Computed values

Sn3S4Se2 (No. 8), nanosheet, layer count 2 / vdW-DF-cx (remark: doubtful) / CBM depth below vacuum 5.41 eV
HfSiC2 (P3m1), (11-20) surface, 8.3 Å film / PBEsol / CBM depth below vacuum 2.65 eV
black As, nanosheet, layer count 3 / r²SCAN+rVV10 / CBM depth below vacuum 4.16 eV
tetragonal PbWO4, (001)-oriented surface, 6.1 Å thick film / HSE06@PBE / CBM depth below vacuum 3.35 eV
GeBiSbTe4 (R3m), sheet, 1 layer / HSEsol (remark: doubtful) / CBM depth below vacuum 4.25 eV
tetragonal zircon BiVO4 (I41/amd), (110) surface, 5.2 Å film / PW91 / CBM depth below vacuum 4.51 eV
In3P2Sb (No. 119), (100)-oriented surface, 4.3 Å thick film / HSE06+D3(BJ) / CBM depth below vacuum 3.31 eV
M'-type YTaO4, (010)-oriented surface, 5.4 Å thick film / PBEsol / CBM depth below vacuum 3.01 eV
alpha-V2O5, (010)-oriented surface, 11.5 Å thick film / PBE+U / CBM depth below vacuum 4.83 eV; vs lab value: V2O5 (Pmmn): electron affinity = 6.46 eV
PtS2 (No. 164), nanosheet, layer count 2 / PBEsol / CBM depth below vacuum 4.83 eV
SnSeS (Imma), (110) surface, 5.3 Å film / HSE06@PBE / CBM depth below vacuum 4.43 eV
Bi3SbS6, nanosheet / PBE+D3(BJ) (remark: doubtful) / CBM depth below vacuum 4.35 eV
zincblende InBi, (110)-oriented surface, 9.7 Å thick film / PBE / CBM depth below vacuum 3.98 eV
In4AlP3Sb2 (No. 8), (010)-oriented surface, 6.4 Å thick film / revPBE+D3(BJ) / CBM depth below vacuum 4.43 eV
zincblende GaSb, (110)-oriented surface, 4.4 Å thick film / revPBE / CBM depth below vacuum 3.79 eV; vs lab value: electron affinity = 4.06 eV (single crystal, (110) face, photoelectric threshold minus gap)
ordered In0.5Ga0.5N (No. 156), (11-20)-oriented surface, 5.0 Å thick film / PBEsol / CBM depth below vacuum 4.72 eV
SnHfO4 (I41md), (110) surface, 9.7 Å film / r2SCAN / CBM depth below vacuum 5.16 eV
In4TeSeS2 (Pm), sheet, 2 layers / HSE06@PBE (remark: doubtful) / CBM depth below vacuum 4.05 eV
Ag3AuS2 (No. 155), (0001)-oriented surface, 5.5 Å thick film / HSE06@PBE / CBM depth below vacuum 4.43 eV
In3PAsSb (No. 156), (11-20)-oriented surface, 6.5 Å thick film / PBEsol / CBM depth below vacuum 4.55 eV
LaYO3 (No. 156), (11-20)-oriented surface, 7.6 Å thick film / rev-vdW-DF2 / CBM depth below vacuum 1.70 eV
WSSe (No. 160), nanosheet, layer count 3 / LDA (remark: doubtful) / CBM depth below vacuum 3.56 eV
Mo4TeSeS6, nanosheet / PBE (remark: doubtful) / CBM depth below vacuum 3.87 eV
low cristobalite (SiO2), (001)-oriented surface, 7.0 Å thick film / PBEsol / CBM depth below vacuum 4.57 eV; vs lab value: SiO2 (amorphous): electron affinity = 0.9 eV (298 K)